DFT results

Compound, System, Theory, Remark, θ_max(C–Fe–C) [deg]
gaseous FeBr(CO)3, name: bromotricarbonyliron, ωB97X-D3(BJ), a ground state's spin is unsure, 173